Calculated properties

Within GGA-PBE, Al1 Ga2 O6 Sc1 (space group R3) (ordering with R3 symmetry, 23% of pairs unlike) is found to have an energy relative to the R3 ordering with 46% unlike pairs of -3.223 meV per atom.

Li2 Nb1 O6 Sb1 (space group R3) (ordering with R3 symmetry, 100% of pairs unlike) was studied in DFT-LDA, where its energy relative to the R3 ordering with 46% unlike pairs equals -80.04 meV per atom.